Computed values

According to r2SCAN + defect scattering theory, an O–vacancy defect pair (O_{i}–Va_{Cu}) in AlCu3 (Pmmn) (vacancy on the 2b Cu site, with the a axis shorter than b) (remark: not checked against measurements) has an orientationally averaged specific residual resistivity (dilute limit) of 12.7 μΩ cm per at.%, an a-axis residual resistivity per atomic percent in the dilute limit of 9.93 μΩ cm per at.%, a residual resistivity increase per at.% of defects along [010], dilute limit of 14.3 μΩ cm per at.% and a residual resistivity increase per at.% of defects along [001], dilute limit of 13.8 μΩ cm per at.%.
At the DFT-PBEsol level, Mo-site Ni at an edge dislocation with b ∥ ⟨100⟩ in molybdenum (Im-3m) (Burgers vector ⟨100⟩, line along ⟨011⟩, glide plane (011), one defect per 8.9 Å of line) (remark: the same calculation in r2SCAN missed its lab check in other metals) shows a dislocation binding energy Eb (Eb > 0 means attraction) of 2.07 eV.
At the ωB97M(2) with measured sublimation enthalpies level, the reaction Co(Me-amd)2(g) + 8 N2O(g) → Co(s) + 4 CO2(g) + 4 HCN(g) + 7 H2(g) + 8 N2(g) (Me-amd: N,N'-dimethylacetamidinate) (remark: the same calculation in ωB97M-V missed its lab check) shows a change in enthalpy on reaction, ΔH, at 298 K of -18.86 eV.
At the harmonic transition-state theory on RPBE//rev-vdW-DF2 level, the reaction Si2Cl6* → 2 SiCl3* on Si-terminated C54-TiSi2(111) precovered with 8.8 CH3 per nm² (1.36 nm² cell) (remark: the surface itself rearranges; the layer rearranges into a higher form than its reference, and a lower one may exist; may include a further rebuilding of the surface; only an estimate, as no saddle converged; may be too fast, as any rise to the separated fragments isn't counted; the reactant is unbound in this method, so this means little) shows a base-10 logarithm of the forward reaction rate constant in s⁻¹ at 200 °C of -61.9, a base-10 logarithm of the forward reaction rate constant in s⁻¹ at 300 °C of -49.1 and a base-10 logarithm of the forward reaction rate constant in s⁻¹ at 400 °C of -40.1.
At the hybrid DFT (HSE06) level, Mg incorporated on the Si sublattice in 3C-silicon carbide (F-43m) (net spin 1 μB at charge -1 and 0 μB at charge -2) (remark: from an extrapolated curve; such barriers missed their lab check, and real ones can be far lower) shows a classical hole-capture energy barrier from the crossing of the configuration-coordinate curves, initial charge -2 of 0.69 eV.
At the DFT (r2SCAN) level, an O atom (bonded to 4 In; 3.91 Å from the defect) at interstitial H (charge +1; as a hydroxyl; nearest metals In at 2.5 Å, In at 2.6 Å, In at 2.7 Å, In at 2.8 Å and Zn at 2.9 Å) in In-Zn-O in the amorphous phase (In:Zn at. ratio 5:1) (remark: such values missed their lab check; a learned potential made the glass) shows a ¹⁷O quadrupole coupling constant (C_Q) of 2.15 MHz and a quadrupolar asymmetry parameter ηQ of 0.44.
At the DFT (r2SCAN) level, an H atom (neighbours Ga at 1.68 Å (which has 3 O), In at 1.92 Å (5 O); nearest O at 2.46 and 2.74 Å; H at 2.17 Å) at an O vacancy holding two H (charge 0; as two H on metals; the missing O was bonded to 2 In and 2 Ga; nearest metals Ga at 1.6 Å, Ga at 1.9 Å, In at 2.9 Å, In at 3.4 Å and In at 3.5 Å) in amorphous In-Ga-Zn oxide (In:Ga:Zn = 3:2:1) (remark: such values missed their lab check, which had only other elements; a learned potential made the glass; includes a lasting rearrangement of the glass) shows a nuclear quadrupole coupling constant C_Q of ²H of 0.063 MHz and a quadrupolar asymmetry parameter ηQ of 0.30.
At the DFT (r2SCAN) level, an ordered alloy with Zn on 1 of 16 Ru sites in Ru (P63/mmc) (neutral Ru15Zn cell of symmetry P-6m2, in tension along [0001], other stresses relaxed) (remark: run without spin, though a magnetic state lies lower at the highest stress) shows a true stress in tension at 1% strain of 4.83 GPa, a true stress in tension at 2.5% strain of 11.5 GPa, a true stress in tension at 5% strain of 21.1 GPa, a true stress in tension at 7.5% strain of 27.9 GPa, a true stress in tension at 10% strain of 30.7 GPa and a true stress in tension at 12.5% strain of 31.4 GPa.
According to r2SCAN+rVV10, a rearranged bare (0001)-oriented beta-Si3N4 surface after adsorbing 5.3 × 10¹⁴ Cl atoms/cm² (1.50 nm² cell) (remark: a rebuilt layer, which a real surface needn't reach) has a mean net atomic charge (Bader) of added Cl with 1 Si neighbors of -0.78 e and an average Cl-Si distance for added Cl with 1 bonded Si neighbors of 2.037 Å.
At the DFT (r2SCAN) level, the O interstitial in vanadium monocarbide (Fm-3m) (most stable site, O takes a site of C and pushes that atom out, O next to 6 V and 1 C, host C displaced off the lattice sites) (remark: run without spin, though r2SCAN would give the crystal moments) shows a d_min(O-V) of 2.09 Å, a d_min(O-C) of 2.40 Å and an off-centre distance of oxygen from the closest ideal carbon site (vacated) of 0.21 Å.
According to ωB97M-V//ωB97X-D3(BJ), the gas-phase dissociative ionization e⁻ + AlCl2(iPr-amd) → AlCl(iPr-amd)⁺ + Cl + 2 e⁻ (iPr-amd: N,N'-diisopropylacetamidinato) (remark: not checked against measurements) has a thermochemical threshold Eth(0 K) of 10.74 eV.
According to optB88-vdW//rev-vdW-DF2, atomic H adsorbed on Ni/Si-terminated NiSi(111) precovered with 6.0 I per nm² (1.16 nm² cell) (remark: the same calculation in rev-vdW-DF2 missed its lab check on clean surfaces) has a formation energy with H2(g) as the reference state of -0.25 eV and a ΔΔE_ads vs. clean surface (positive = weaker binding) of 0.36 eV.
According to DFT (r2SCAN), P63mc ZnO containing 1.2×10²¹ cm⁻³ of Re_Zn substitutional defects (2.78% of Zn sites) (periodic array of neutral dopants, at the undoped r2SCAN lattice, site symmetry 1, no spin-orbit coupling) (remark: not checked against measurements; another form is close in energy, and other methods may prefer it) has a computed mean E − E_VBM of the lowest majority-spin Re d level in the gap of 0.34 eV, a computed bottom of the lowest majority-spin Re d level in the gap (above the valence band edge) of 0.32 eV, a computed lowest majority-spin Re d defect level in the band gap, top relative to the VBM of 0.36 eV, a filling of the lowest in-gap Re d level (majority spin) of 100 % and a share on Re of the lowest majority-spin Re d level in the gap of 64 %.
According to DFT (r2SCAN), an O vacancy with added F near the Al2O3/Al0.25Ga0.75N(0001) interface (1.1 Å into the amorphous Al2O3 from interface 2, the N face, (000-1), of Al0.25Ga0.75N against Al2O3) (remark: one site in one model; the defect moves or rebonds away from this site; not checked against measurements) has a binding energy of F referenced to interstitial F (5.2 Å into the amorphous Al2O3), Fermi energy at mid-gap of Al0.25Ga0.75N, positive = bound of 2.73 eV and a F dissociation energy to an interstitial site 5.2 Å into a-Al2O3, EF at the Al0.25Ga0.75N CBM (positive if bound) of -0.16 eV.
According to DD-PBE0 on HSE06 geometries, a La–H defect pair (La_{Zr}–H_{i}) in monoclinic zirconium dioxide (charge +1, spin 1/2, about C1 symmetry, nucleus: O with 1 O at 2.10 Å and 4 Zr at 2.22 to 2.45 Å, 2.1 Å from the atom with the most spin) (remark: a lower, rearranged state exists) has a Fermi contact hyperfine coupling a_iso of ¹⁷O of -69.2 MHz, an anisotropic ¹⁷O hyperfine coupling constant b (A∥ = a + 2b) of -72.2 MHz, an eQV_zz/h at the ¹⁷O nucleus of -7.08 MHz and an atomic spin population (Voronoi partitioning) of 0.448 electrons.
According to ωB97M-V/SMD//B3LYP-D4, the transition state in the aqueous cleavage of the Hf-O bond of Hf(OH)3-OHf(OH)3 (a cluster model of HfO2) by water (4 further explicit waters, in pure water, hydrolysis; at this point: Hf-O breaks) has a WBI(Hf–O_leaving) of 0.11, an IAO charge on the central Hf atom of 1.73 e and an IAO atomic charge on the departing O atom of -0.85 e.
According to PBEsol on r2SCAN+rVV10 geometries, an unsupported (0001) nanosheet of 7 cation layers taken from the wurtzite polymorph of GaN (P6_3mc) (2×2 cell, with 3 × (OH⁻ added on the positive face and H⁺ added on the negative face), doped with 1 Sc for Ga per 35 Å² cell, dopants in the outermost cation layer at the polarization's positive face) (remark: the same calculation in r2SCAN+rVV10 missed its lab check) has a segregation energy relative to the film centre, negative if favourable of -1.859 eV per Sc.
At the DFT (r2SCAN) level, an O atom (bonded to 3 In and 1 Zn; 3.34 Å from the defect) at interstitial H (charge -1; as a hydroxyl; nearest metals In at 2.6 Å, In at 2.8 Å, In at 2.8 Å, In at 2.8 Å and In at 3.2 Å) in In-Zn-O in the amorphous phase (In:Zn at. ratio 2:1) (remark: such values missed their lab check; a learned potential made the glass; it may ionize in a larger cell; metals trap two of the electrons, and in HSE06 such forms are almost never as stable as charge +1; includes a lasting rearrangement of the glass) shows a ¹⁷O quadrupole coupling constant (C_Q) of -2.02 MHz and a quadrupolar asymmetry parameter ηQ of 0.66.
According to r2SCAN+rVV10, the etch step (*Si)2(*SiH)SiH + OH(g) → (*Si)2(*SiH)Si• + H2O(g) (OH• taking H) on (100) silicon with a 2×1 dimer reconstruction and every dimer atom singly H-terminated (1.18 nm² cell) (remark: its k-points omit Γ, so the gap may be too wide) has a pre-reaction highest occupied energy level of the slab with respect to vacuum of -5.26 eV, a lowest unoccupied level of the slab relative to the vacuum level before reaction of -3.56 eV, a position of the slab's highest occupied electronic level after the step and loss of any gaseous product (vacuum level set to zero) of -5.11 eV and a slab LUMO energy vs. vacuum after reaction, with any gas-phase product removed of -3.98 eV.
At the optB86b-vdW level, a bilayer of GaSe-type Ga2SSe (Se-Ga-Ga-S from the bottom) on PtSe2 sliding from AbC AbbA to AbC BccB stacking (sites lettered from the bottom, anions in capitals, strained to a common lattice) (remark: not checked against measurements; sensitive to the choice of valence shells) shows an interlayer binding energy (in AbC AbbA stacking) of 20.29 meV/Å², an interlayer sliding barrier for sliding away from AbC AbbA stacking of 17.25 meV per unit cell, an energy barrier per interface area for sliding out of AbC AbbA stacking of 1.458 meV/Å², a per-cell sliding energy barrier out of AbC BccB stacking of 15.01 meV per unit cell and a peak interlayer shear stress (out of AbC AbbA stacking) of 359 MPa.
At the r2SCAN+rVV10 level, a bilayer of GaSe-type Ga2SeTe (Te-Ga-Ga-Se from the bottom) on SnSe2 in AbC BaaB stacking (sites lettered from the bottom, anions in capitals, strained to a common lattice) (remark: not checked against measurements; rough, as the gap is nearly or fully closed) shows an energy relative to AbC AccA stacking of 14.11 meV per unit cell, a spacing of the atomic planes bounding the van der Waals gap of 3.392 Å, a dipole potential step (upper vacuum relative to lower vacuum) of -130.8 mV, a wavenumber of the rigid-layer shear mode of 12.2 1/cm, a layer-breathing mode (LBM) frequency for rigid layers of 23.2 1/cm and an interlayer charge transfer (electrons moved from the lower to the upper layer) of -6.49 ×10¹² cm⁻².
According to DFT (r2SCAN), an O atom (bonded to 3 Ga; 2.22 Å from the defect) at an O vacancy (charge 0; the missing O was bonded to 2 Ga and 1 Zn; nearest metals Ga at 1.4 Å, Zn at 1.9 Å, Ga at 2.0 Å, Ga at 3.3 Å and Ga at 3.4 Å) in Ga-Zn-O in the amorphous phase (Ga:Zn at. ratio 1:1) (remark: not checked against measurements; a learned potential made the glass; with the core hole its sign may differ) has an initial-state contribution to the O 1s binding energy shift from the average over O atoms in the defect-free film of 0.64 eV and a change in the atom's initial-state O 1s binding energy on introducing the defect of 0.36 eV.
At the HISS + one-dimensional multiphonon theory with HSE06 coupling level, a Mg–H defect pair (Mg_{Al}–H_{i}) in aluminum nitride (net spin 1 μB at charge -1 and 0 μB at charge -2) (remark: one charge is never the lowest (negative U); the pair isn't bound at some charges; such values missed their lab check badly, and real capture can be far faster) shows an electron capture cross-section σn at room temperature via direct multiphonon emission, defect charge q = -1 before capture of 7.6e-20 cm².
According to DFT (r2SCAN), Ho-doped tetragonal (P42/nmc) ZrO2 with Ho on 12.5% of cation sites and compensating vacancies on 3.12% of O sites (stress-free, one quasi-random Zr28Ho4O62 cell) (remark: not checked against measurements) has a short lattice constant of the pseudocubic cell of 5.139 Å, a pseudocubic lattice parameter bpc, with apc ≤ bpc ≤ cpc of 5.140 Å and a longest pseudocubic lattice constant of 5.174 Å.
According to LAK on r2SCAN geometries, a Zn atom (bonded to 4 O; 3.38 Å from the defect) at an O vacancy holding two H (charge 0; as two H on metals; the missing O was bonded to 1 In, 1 Ga and 1 Zn; nearest metals Zn at 1.8 Å, Ga at 2.1 Å, In at 2.6 Å, Ga at 3.1 Å and Ga at 3.2 Å) in amorphous 1:2:1 indium-gallium-zinc oxide (remark: such values missed their lab check; a learned potential made the glass) has a nuclear quadrupole coupling constant C_Q of ⁶⁷Zn of 44.7 MHz.
According to hybrid DFT (HSE06), C on O's site with added H near the interface of amorphous HfO2 on amorphous InGaZnO4 (3.1 Å into the amorphous InGaZnO4 from interface 1) (remark: one site in one model; one charge is only metastable; the glass itself may hold the carrier; includes a wider rearrangement of the stack; its depth differs with its charge; this method missed its lab check) has a +2/+1 trap level above the valence band edge of amorphous InGaZnO4 of 2.72 eV.
According to r2SCAN with half a core hole, an O atom (neighbours Ga at 1.84 Å (which has 4 O), Ga at 1.97 Å (5 O), Zn at 2.03 Å (5 O), In at 2.64 Å (5 O); 2.25 Å from the defect) at an O vacancy (charge +2; the missing O was bonded to 1 In and 2 Ga; nearest metals Ga at 2.0 Å, In at 2.6 Å, Zn at 2.8 Å, Ga at 2.8 Å and Ga at 3.2 Å) in InGaZnO4 (amorphous, low density, 5.24 g/cm³) (1 eV broadening, energy scale calibrated to ZnO's measured peak) (remark: such values missed their lab check; a learned potential made the glass; includes a lasting rearrangement of the glass) has an O K-edge onset energy (σ = 0.25 Mb) of 532.31 eV, a center of mass of the O K-edge XAS spectrum between 528 and 548 eV of 539.11 eV, an O K-edge XAS peak position (1st of 3 peaks) of 534.2 eV, a photon energy of O K-edge absorption peak 2 of 3 of 538.1 eV and an O K-edge XANES peak position (peak 3 of 3) of 540.4 eV.
At the r2SCAN+rVV10//rev-vdW-DF2 level, the reaction CH3CH2CH2* → CH3CH2CH* + H* on Al/Cu-terminated η2-CuAl(001) (axes b < c < a) (remark: not checked against measurements) shows a reaction energy for separately adsorbed reactants and products of 0.71 eV.
According to ωB97M-V/SMD//B3LYP-D4, the aqueous-phase reaction AlF2(H2O)-NHAl(OH)2(H2O) + H2O2 breaking the Al-N bond but not the O-O bond of H2O2 (cluster model of AlN) (3 further explicit waters, etchant at 1 mol/L, an alternative to the lowest path found, a path on which the metal first binds the new group) (remark: this method missed its lab check; rough, as a constrained structure stands in for a saddle; the metal has fewer neighbors than in many solids, so may react far more easily than its film; the metal may hold too few waters; ωB97M-V's barriers on metals are below measured ones; forms with a further bridge, which can be much lower, were left out) has a ΔG‡ at 25 °C (maximum rise in G from the reactants or any prior minimum) of 66.5 kJ mol⁻¹.
According to DFT (r2SCAN), Si2N2O (Cmc21) (sinoite structure, axes c < b < a, in shear on (001) along [010], other stresses relaxed) has a minimum phonon frequency over q-points commensurate with a small supercell at a shear strain of 21% (excluding acoustic modes at Γ, imaginary given as negative) of 4.74 THz.
According to r2SCAN+rVV10, the band of the Ge-Cl stretch of Cl bonded to Ge (2 modes per cell) at the reacting site after the step MoO2Cl* → MoO2* + Cl* (earlier: MoO2Cl2 dissociates at its bond to Cl) on clean p(2×2)-reconstructed Ge(100) surface with asymmetric dimers (1.3 nm² cell) (remark: the product may have lower forms) has a harmonic frequency ω of the band's lowest-frequency mode of 381 1/cm and a ν̃_harm of the band's highest-wavenumber component of 395 1/cm.
At the LAK ΔSCF on r2SCAN geometries level, a Ga atom (with a share of the trapped electrons; neighbours O at 1.89, 1.91 and 2.04 Å; nearest metal In at 2.59 Å; 2.1 Å from the defect) at an O vacancy (charge 0; the missing O was bonded to 3 In and 1 Ga; nearest metals In at 1.7 Å, Ga at 2.1 Å, In at 2.3 Å, In at 2.4 Å and Ga at 3.0 Å) in In-Ga-O in the amorphous phase (In:Ga at. ratio 1:2) (remark: not checked against measurements; a learned potential made the glass) shows a Ga 2p binding energy relative to the average for gallium in the defect-free film of -0.24 eV.